Formula & Space group & System & Functional & Remark & Result \\
\hline
Br4 Cu1 Ga1 & #82 & - & r2SCAN & - & elastic constant C33 23.65 GPa; elastic constant C44 11.94 GPa; Hill-averaged Poisson ratio 0.224; polycrystalline longitudinal elastic wave velocity vl 2.163 km/s; polycrystalline transverse sound velocity 1.291 km/s; Debye temperature derived from elastic moduli 137.3 K \\
CaCuFeGe2 & I-4m2 & +2.4% biaxial strain in the (001) plane & PBEsol & not the ground state & calculated band-gap energy 0.00 eV \\
O3 S1 Zn4 & #121 & -1.6% [110] uniaxial strain & HSE06 & - & calculated band-gap energy 2.25 eV \\
Co1 Si2 V5 & #115 & +3.6% [110] uniaxial strain & r2SCAN & doubtful & elastic strain energy 14.96 meV atom⁻¹ \\
Ge1 Mn1 Zr1 & #189 & parallel spin configuration & r2SCAN & - & DOS within ~0.2 eV of EF 0.373 states/eV per atom; degree of spin polarisation around EF -4.31 %; max. atomic spin moment ms 3.448 μ_B \\
As1 C2 Ga1 V4 & #187 & - & LDA & doubtful: it includes the strain energy of another functional's geometry & enthalpy of formation -0.60 eV/atom \\
F7 K3 Mg2 & #139 & -3% (001) biaxial strain & HLE17 & doubtful & orientationally averaged effective hole mass (harmonic average) 4.411 m₀ \\
C7 Cr3 Mo3 N5 W6 & #1 & +1% (001) biaxial strain & PBEsol & - & DOS within ~0.4 eV of EF 0.338 states/eV per atom; elastic strain energy 4.574 meV atom⁻¹; direction-averaged in-plane stress σip (positive for tension) 7.489 GPa \\
Ge1 Ir3 Si1 Ti1 & #187 & at the lattice parameters of TiNi3SiGe & PBEsol & - & DOS within ~0.2 eV of EF 0.799 states/eV per atom \\
Y2FeAu & P4/mmm & - & HSE06 & doubtful & magnetic moment per atom 0.54 μ_B/atom \\
Co7 Ir2 Ni1 & #156 & 10 GPa & PET-OMat-S (machine-learned potential) & - & cell volume per atom 11.2 Å³/atom \\
Al6 Sc1 Y2 Zn6 & #69 & +1.2% [001] uniaxial strain & HISS & - & DOS within ~0.4 eV of EF 0.212 states/eV per atom; elastic strain energy 1.305 meV atom⁻¹; uniaxial stress (tension positive) 1.866 GPa \\
Fe3 Pt8 & #12 & - & SevenNet-l3i5 (machine-learned potential) & - & isotropic shear modulus μ (Hill approximation) 51.20 GPa; Hill-averaged Young's modulus 142.2 GPa; Hill-averaged Poisson ratio 0.389; polycrystalline longitudinal elastic wave velocity vl 3.965 km/s; polycrystalline transverse sound velocity 1.691 km/s; Debye temperature derived from elastic moduli 233.0 K \\
Bi4 Ta3 & #139 & - & PBEsol & - & cell volume per atom 25.0 Å³/atom \\
Si7 Sn9 & #156 & 4 GPa & HSEsol & - & calculated band-gap energy 0.00 eV \\
Ag2 Cu3 & #166 & - & HSE06 & - & enthalpy of formation 0.09 eV/atom \\
C18H8N4S2 & C2/m & - & rVV10 & doubtful & orientationally averaged effective hole mass (harmonic average) 2.065 m₀ \\
Re1 S4 W1 & #160 & - & rev-vdW-DF2 & - & calculated band-gap energy 0.00 eV \\
In8 Ni1 Sc2 & #123 & - & PBEsol & - & elastic constant C33 122.1 GPa; elastic constant C44 25.08 GPa; Hill-averaged Poisson ratio 0.311; polycrystalline longitudinal elastic wave velocity vl 3.884 km/s; polycrystalline transverse sound velocity 2.034 km/s; Debye temperature derived from elastic moduli 244.8 K \\
LiAl2 & Fm-3m & - & LDA & - & DOS within ~0.2 eV of EF 0.360 states/eV per atom; mean Fermi velocity ⟨vF⟩ 11.02 10⁵ m/s; isotropic shear modulus μ (Hill approximation) 19.66 GPa; Hill-averaged Young's modulus 52.09 GPa; elastic constant C11 69.24 GPa; elastic constant C12 39.73 GPa \\
Be1 Te2 Zn1 & #122 & - & TASK & - & orientationally averaged effective hole mass (harmonic average) 0.289 m₀ \\
Co2 Ni1 Pd1 & #129 & - & HISS & - & calculated band-gap energy 0.00 eV \\
Au3 V1 & #221 & parallel spin configuration & PBEsol+SOC & - & magnetic moment per atom 0.84 μ_B/atom \\
Ti2TaVGe2 & Immm & - & PBEsol & - & bulk modulus B 161 GPa \\